DFT results

Q: What does scalar-relativistic PBE0 give for a free pair of neutral potassium and gold atoms (lowest-energy state found, with respect to the isolated atoms) (remark: not checked against measurements)?
A: The interaction energy at a separation of 1.3 Å is 42.49 eV, the interaction energy at a separation of 1.4 Å is 27.72 eV, the interaction energy at a separation of 1.5 Å is 17.98 eV, the interaction energy at a separation of 1.6 Å is 11.52 eV, the interaction energy at a separation of 1.8 Å is 4.265 eV and the interaction energy at a separation of 2 Å is 0.799 eV.

Q: What does scalar-relativistic PBE0 give for a free pair of neutral potassium and antimony atoms (lowest-energy state found, with respect to the isolated atoms) (remark: not checked against measurements)?
A: The interaction energy at a separation of 1.2 Å is 79.59 eV, the interaction energy at a separation of 1.3 Å is 54.65 eV, the interaction energy at a separation of 1.4 Å is 37.46 eV, the interaction energy at a separation of 1.5 Å is 25.74 eV, the interaction energy at a separation of 1.6 Å is 17.79 eV and the interaction energy at a separation of 1.8 Å is 8.701 eV.

Q: What does scalar-relativistic r2SCAN give for a free pair of neutral krypton and lanthanum atoms (lowest-energy state found, with respect to the isolated atoms) (remark: not checked against measurements; r2SCAN's free La atom has a configuration that isn't the lowest in CCSD(T))?
A: The interaction energy at a separation of 1.1 Å is 176.2 eV, the interaction energy at a separation of 1.2 Å is 123.8 eV, the interaction energy at a separation of 1.3 Å is 87.07 eV, the interaction energy at a separation of 1.4 Å is 61.33 eV, the interaction energy at a separation of 1.5 Å is 43.41 eV and the interaction energy at a separation of 1.6 Å is 30.97 eV.

Task: estimate the scalar-relativistic r2SCAN result for a free pair of neutral boron and iodine atoms (lowest-energy state found, with respect to the isolated atoms) (remark: not checked against measurements).
Answer: interaction energy at a separation of 1.8 Å -2.588 eV and interaction energy at a separation of 2 Å -3.628 eV

Task: estimate the scalar-relativistic ωB97M-V result for an isolated neutral Sr–Sr atom pair (lowest-energy state found, with respect to the isolated atoms) (remark: not checked against measurements).
Answer: interaction energy at a separation of 0.3 Å 9124.9 eV, interaction energy at a separation of 0.35 Å 6098.9 eV, interaction energy at a separation of 0.4 Å 4253.8 eV, interaction energy at a separation of 0.45 Å 3104.5 eV, interaction energy at a separation of 0.5 Å 2267.6 eV and interaction energy at a separation of 0.6 Å 1224.7 eV

Q: What does scalar-relativistic ωB97M-V give for an isolated pair of neutral Pd and In atoms (lowest electronic state found, relative to the separate atoms) (remark: not checked against measurements)?
A: The interaction energy at a separation of 1.4 Å is 45.07 eV, the interaction energy at a separation of 1.5 Å is 28.29 eV, the interaction energy at a separation of 1.6 Å is 17.35 eV, the interaction energy at a separation of 1.8 Å is 5.593 eV, the interaction energy at a separation of 2 Å is 0.707 eV and the interaction energy at a separation of 2.2 Å is -1.170 eV.

Q: What does scalar-relativistic LDA give for a free pair of neutral rhodium and iridium atoms (lowest-energy state found, with respect to the isolated atoms) (remark: not checked against measurements; lacks spin-orbit coupling, which matters here)?
A: The interaction energy at a separation of 1.1 Å is 143.7 eV, the interaction energy at a separation of 1.2 Å is 85.37 eV, the interaction energy at a separation of 1.3 Å is 49.56 eV, the interaction energy at a separation of 1.4 Å is 27.71 eV, the interaction energy at a separation of 1.5 Å is 14.30 eV and the interaction energy at a separation of 1.6 Å is 5.875 eV.

Task: estimate the scalar-relativistic MP2 result for a free pair of neutral magnesium and chromium atoms (lowest-energy state found, with respect to the isolated atoms) (remark: not checked against measurements).
Answer: interaction energy at a separation of 0.45 Å 829.7 eV, interaction energy at a separation of 0.5 Å 606.7 eV, interaction energy at a separation of 0.6 Å 352.1 eV, interaction energy at a separation of 0.7 Å 223.8 eV, interaction energy at a separation of 0.8 Å 148.6 eV and interaction energy at a separation of 0.9 Å 98.39 eV